## cubic La3SnO (space group Pm-3m)
SevenNet-0 (machine-learned potential) results
volume per atom: 26.1 Å³/atom